| Compound | System | Theory | Remark | lg(r/s⁻¹) per free surface site, gas → TS, 1 Torr, 100 °C | lg(r/s⁻¹) per free surface site, gas → TS, 1 Torr, 200 °C | lg(r/s⁻¹) per free surface site, gas → TS, 1 Torr, 300 °C | lg(r/s⁻¹) per free surface site, gas → TS, 1 Torr, 400 °C | Common logarithm of the rate constant in s⁻¹ for the adsorbed reactant to cross the barrier at 100 °C | Common logarithm of the rate constant in s⁻¹ for the adsorbed reactant to cross the barrier at 200 °C |
|---|---|---|---|---|---|---|---|---|---|
| Si(111), with one OH on each top Si atom | reaction O-H* + MoO2Cl2 → O-MoO2Cl* + HCl (first ligand exchange), 1.15 nm² cell | transition-state theory on HSE06-D3(BJ)//r2SCAN+rVV10 | r2SCAN+rVV10 missed its lab check on barriers | 2.6 | 2.1 | 1.7 | 1.5 | 2.8 | 5.0 |